tetragonal CeS₂ (space group P4/nmm), I replacing S (8-fold site), site fraction 1/16 / PBEsol (remark: doubtful: the cells may be in different spin or electronic states, so their differences needn't come from the stated change) / total magnetization of the cell: 2.211 μB